BEEF-vdW on rev-vdW-DF2 geometries run on adsorbate-free Cu(100) surface, ordered monolayer of the phosphonic acid C6H6F9O3P (R-PO(OH)2 → RPO3H* + ½ H2, R = 1H,1H,2H,2H-perfluorohexyl), 2.25 molecules per nm², 1 per cell (remark: not checked against measurements) finished: ΔE_rxn per molecule (vs uncoated surface + gas, negative if favourable) = -1.48 eV, work function of the unfunctionalized surface = 4.73 eV
BEEF-vdW on rev-vdW-DF2 geometries run on adsorbate-free Ta(110) surface, ordered monolayer of the amine C10H6F17N (R-NH2 → RNH2*, R = 1H,1H,2H,2H-perfluorodecyl), 3.72 molecules per nm², 2 per cell (remark: not checked against measurements) finished: ΔE_rxn per molecule (vs uncoated surface + gas, negative if favourable) = -1.64 eV, work function of the unfunctionalized surface = 5.01 eV
rev-vdW-DF2 run on bare MgO(100) surface, ordered monolayer of the alcohol C12H26O (R-OH → RO* + H*, R = dodecyl, H* on a surface anion), 3.25 molecules per nm², 2 per cell (remark: not checked against measurements; protons moved, so the layer isn't quite the equation's product) finished: ΔE_rxn per molecule (vs uncoated surface + gas, negative if favourable) = -1.62 eV, SAM formation energy per area vs the unfunctionalized surface and gas-phase precursor (favorable when negative) = -5.2 eV/nm²
BEEF-vdW on rev-vdW-DF2 geometries run on adsorbate-free Ir(111) surface, ordered monolayer of the carboxylic acid C7H5F9O2 (R-COOH → RCOO* + ½ H2, R = 1H,1H,2H,2H-perfluorohexyl), 2.62 molecules per nm², 1 per cell (remark: not checked against measurements; a thicker slab probably binds a little more strongly) finished: ΔE_rxn per molecule (vs uncoated surface + gas, negative if favourable) = -0.90 eV